When a surface Cu atom (bonded to 9 Cu, and to O of the adsorbate; 0.1 Å above the adsorbate-free surface's top heavy atom; one of 2 alike) beside intact adsorbed HCHO on bare Cu(111) (coverage 1.14 per nm²) is calculated with RPBE ΔSCF on r2SCAN+rVV10 geometries, the Cu 2p3/2 binding energy (referenced to the Fermi level, calibrated to one measured line) is 932.43 eV and the Cu 2p3/2 BE shift from the substrate signal is -0.38 eV. When (2,4-dimethylpentadienyl)(ethylcyclopentadienyl)ruthenium adsorbed on a full inhibitor layer of butylphosphonic acid (bound by BuPO3H2 + OH* → PC4H10O3* + H2O; 0.7 per nm²) on methylated amorphous SiO₂ as a model for SiOCH, with 2.8 Si–CH₃ nm⁻² and 1.4 OH nm⁻² (supercell area of 1.45 nm²) is calculated with transition-state theory on r2SCAN+rVV10 (remark: not checked against measurements; one patch of a glass that a learned potential made; the slab may have a lower form; with estimated vibrations), the Arrhenius parameter E_a of molecular desorption at 250 °C is 0.74 eV, the log10 of the desorption prefactor of the molecularly adsorbed species in s⁻¹ at 250 °C is 18.9, the base-10 logarithm of the rate constant for desorption of the intact molecule in s⁻¹ at 150 °C is 10.0, the base-10 logarithm of the rate constant for desorption of the intact molecule in s⁻¹ at 250 °C is 11.7 and the base-10 logarithm of the rate constant for desorption of the intact molecule in s⁻¹ at 350 °C is 12.9. We ran ωB97X-D3(BJ) on gaseous Co(CO)(NO)(N2)⁻ (doublet, anion of: carbonyl(dinitrogen)(nitrosyl)cobalt) and found that its ZPE is 0.606 eV, its lowest normal-mode frequency (harmonic) is 56 cm-1 and its highest vibrational frequency in the harmonic approximation is 2161 cm-1. We ran r²SCAN on an O atom (bonded to 2 In and 1 Ga; 2.22 Å from the defect) at interstitial H (charge +1; as a hydroxyl; nearest metals In at 2.5 Å, Zn at 2.6 Å, In at 2.6 Å, Zn at 2.7 Å and Ga at 2.9 Å) in a-InGaZnO₄ (low density, 5.53 g/cc) (remark: such values missed their lab check; a learned potential made the glass; includes a lasting rearrangement of the glass) and found that its NQCC C_Q for ¹⁷O is 5.57 MHz and its EFG tensor asymmetry is 0.64. When As-for-Si substitution at the (211) twin boundary in C11b WSi₂ (substitutional at the most open Si site, one solute per 0.85 nm²) is calculated with r²SCAN (remark: not checked against measurements), the segregation energy E_seg (zero: solute substituting in bulk WSi₂, negative: bound) is -0.65 eV. We ran transition-state theory on r2SCAN+rVV10 on (dimethylamino)trimethylsilane adsorbed on amorphous Si3N4 with 4.3 NH2 and 4.3 NH per nm² (1.16 nm² cell, gas at 10 Pa) (remark: not checked against measurements; one patch of a glass that a learned potential made; the slab has a lower form) and found that its log10(θ) at adsorption-desorption equilibrium for the intact molecule, 250 °C, reactions ignored is -7.7. We ran transition-state theory on optB88-vdW//r2SCAN+rVV10 on H2O adsorbed on a full inhibitor layer of butylphosphonic acid (bound by BuPO3H2 + OH* → PC4H10O3* + H2O; 4.5 per nm²) on hydroxylated m-ZrO₂(-111) with 4.5 × 10¹⁴ bridging OH/cm² (supercell area of 1.33 nm²) (remark: r2SCAN+rVV10 missed its lab check on layers' densities and losses; the reference surface relaxed to a lower form) and found that its Arrhenius parameter E_a of molecular desorption at 250 °C is 0.33 eV, its base-10 logarithm of the rate constant for desorption of the intact molecule in s⁻¹ at 150 °C is 10.9, its base-10 logarithm of the rate constant for desorption of the intact molecule in s⁻¹ at 250 °C is 11.7, its base-10 logarithm of the rate constant for desorption of the intact molecule in s⁻¹ at 350 °C is 12.2 and its base-10 logarithm of the rate constant for desorption of the intact molecule in s⁻¹ at 450 °C is 12.5. When polar orthorhombic (Pca21) HfO2 ((001) film at +1% biaxial strain, uniform polarization reversal with oxygen crossing the cation planes, through Pbcm) is calculated with r2SCAN+rVV10, the saddle-point volume per cation site is 32.51 Å³ and the calculated energy band gap (at the transition state) is 4.80 eV. When the reaction Ir(CH3C(O)CHC(CH2)O)* → Ir* + CH3C(O)CHC(CH2)O* on Al/Ir-terminated IrAl(110) is calculated with r2SCAN+rVV10//rev-vdW-DF2 (remark: this method puts whole depositions too far uphill), the reaction energy for separately adsorbed reactants and products is 0.12 eV. When the reaction Ru(cymene)(tmm)(g) + 7 N2H4(g) → Ru(s) + 14 HCN(g) + 17 H2(g) (cymene: p-cymene, tmm: trimethylenemethane) is calculated with rev-vdW-DF2 (remark: this method missed its lab check, putting depositions too far uphill), the ΔE_rxn (electronic) is 17.30 eV, the free energy change of the reaction at 200 °C, 1 bar of each gas is -2.73 eV, the free energy change of the reaction at 300 °C, 1 bar of each gas is -5.94 eV and the free energy change of the reaction at 400 °C, 1 bar of each gas is -9.20 eV. We ran HSE06 on r2SCAN geometries on an O atom (bonded to 3 In and 1 Ga; 2.95 Å from the defect) at interstitial H (charge -1; as a hydroxyl; nearest metals In at 2.6 Å, Ga at 2.6 Å, In at 2.8 Å, In at 2.8 Å and In at 3.1 Å) in amorphous oxide of In and Ga in the atomic ratio 3:1 (remark: such values missed their lab check; a learned potential made the glass; it may ionize in a larger cell; metals trap two of the electrons, and in HSE06 such forms are almost never as stable as charge +1; includes a lasting rearrangement of the glass) and found that its NQCC C_Q for ¹⁷O is 1.09 MHz. When an O atom (bonded to 4 In; 2.85 Å from the defect) at an O vacancy (charge 0; the missing O was bonded to 2 In and 1 Ga; nearest metals Ga at 1.8 Å, In at 2.1 Å, In at 2.6 Å, In at 3.1 Å and In at 3.2 Å) in amorphous oxide with a metal composition of In:Ga:Zn = 10:1:1 is calculated with r²SCAN (remark: not checked against measurements; a learned potential made the glass; it may ionize in a larger cell; with the core hole its sign may differ), the initial-state oxygen 1s core-electron binding energy minus its mean value in the film without defects is 0.14 eV and the initial-state oxygen 1s core-electron binding energy minus that of the same atom without the defect is 0.12 eV.